DFT results

r²SCAN gives rhombohedral tantalum nitride (Ta3N2) (space group R-3c) a resistivity ρ at 300 K of 46.9 uOhm cm.